Calculated properties

compound & symmetry & method & hole mass (harmonic mean over directions) [m_e] \\
\hline
PbCd$_2$I$_6$ & R3m, no. 160 & DFT (LDA) & 0.855 \\
KScF$_4$ & I$\bar{4}$m2, no. 119 & PBEsol+SOC & 4.002 \\